PET-OMat-S (machine-learned potential) run on TaW6 (space group R-3) finished: elastic constant C44 = 129.1 GPa, Poisson's ratio (Hill average) = 0.310, longitudinal speed of sound in a polycrystal = 4.872 km/s, transverse speed of sound in a polycrystal = 2.554 km/s, elastic Debye temperature = 334.7 K
N12-SX run on Sc3AuO6 (space group P-1), (100) surface, 6.4 Å film finished: calculated band gap = 4.13 eV
PBEsol run on BaP3 (space group P21/c) finished: calculated widest gap near the Fermi level = 1.225 eV, calculated gap between filled and empty levels = 1.225 eV
optB88-vdW run on Y2Nb2C3 (space group P-1), neutral yttrium on the niobium site (Y_Nb), periodic cell with 35 atoms finished: density of states within about 0.4 eV of the Fermi level = 0.462 states/eV per atom
rVV10 run on gold(II) fluoride (space group Cmce), ultrathin sheet, thickness 1 layer finished: cleavage energy = 0.56 J/m2
r²SCAN run on LaRhAl2(001) surface (space group Cmcm), 10.9 Å thick film finished: work function = 3.92 eV
r²SCAN run on CsLi2BiBr6(11-20) surface (space group R-3), 6.9 Å thick film finished: electron affinity = 3.56 eV
PBEsol run on PtPbAsO6 (space group P312), neutral hydrogen interstitial (H_i), 27-atom cell, chemical potentials of the pure elements finished: formation energy = -1.30 eV
MACE-MPA-0 (machine-learned potential) run on Al5GaP4As2 (space group Cm) finished: shear modulus (Hill average) = 41.49 GPa, Young's modulus (Hill average) = 108.0 GPa, highest zone-centre vibration of the computed cell = 416.7 cm⁻¹, Poisson's ratio (Hill average) = 0.301, Vickers hardness (empirical estimate) = 6.264 GPa, longitudinal speed of sound in a polycrystal = 6.888 km/s
PBEsol run on CoAgAl2 (space group P-3m1), tin-for-aluminum substitution (Sn_Al), 1/18 substitution finished: density of states within about 0.4 eV of the Fermi level = 0.513 states/eV per atom, spin polarisation near the Fermi level = -16.32 %, net spin moment of the cell = 5.862 μB, largest spin moment on one atom = 0.723 μB
r²SCAN run on Ta3V2C5 (space group I4/mmm), (110) surface, 4.3 Å film finished: density of states within about 0.2 eV of the Fermi level = 0.439 states/eV per atom
r²SCAN run on ZrCuAl2 (space group P4/mmm), neutral C interstitial, 32-atom cell, from the pure elements finished: formation energy = 0.66 eV